Computed values

| Crystal | Space group | Case | Theory | Remark | Principal ¹⁷O hyperfine value (smallest in size) [MHz] | Principal ¹⁷O hyperfine value (middle in size) [MHz] | Principal ¹⁷O hyperfine value (largest in size) [MHz] | Core-polarization part of the isotropic ¹⁷O hyperfine coupling [MHz] |
|---|---|---|---|---|---|---|---|---|
| alpha-Al2O3 | R-3c | Rh on Al's site, charge -1, spin 1/2, about C1 symmetry, nucleus: O with 3 Al at 1.77 to 1.89 Å and 1 Rh at 2.16 Å, 2.16 Å from the atom with the most spin | HSE | - | -62.6 | -62.8 | -105 | 10.2 |
| monoclinic HfO2 | P21/c | Se on O's site, charge +1, spin 1/2, on the O site with 3 Hf at a mean 2.08 Å, about C1 symmetry, nucleus: O with 3 Hf at 2.08 to 2.16 Å, 3.02 Å from the atom with the most spin | HSE | this charge is never the stable one | -3.64 | -3.69 | -15.6 | 3.08 |